{"compound": "isolated Hf⁰–Tl⁰ atom pair", "system": "spin-polarized (unrestricted), lowest state found", "method": "scalar-relativistic r2SCAN", "net number of unpaired spins (1.6 Å apart)": 3, "net number of unpaired spins (2.6 Å apart)": 3}
{"compound": "isolated Lu⁰–Re⁰ atom pair", "system": "spin-polarized (unrestricted), lowest state found", "method": "scalar-relativistic LDA", "remark": "unlike r2SCAN's", "net number of unpaired spins (2.2 Å apart)": 2}
{"compound": "isolated Lu⁰–Hg⁰ atom pair", "system": "spin-polarized (unrestricted), lowest state found", "method": "scalar-relativistic r2SCAN", "remark": "spin-contaminated, so the true ground state's may differ", "net number of unpaired spins (1.8 Å apart)": 1}
{"compound": "an isolated pair of neutral Ta and Hg atoms", "system": "lowest electronic state found, spin-unrestricted", "method": "scalar-relativistic Hartree-Fock", "remark": "unlike r2SCAN's", "net number of unpaired spins (0.7 Å apart)": 5, "net number of unpaired spins (2.8 Å apart)": 5}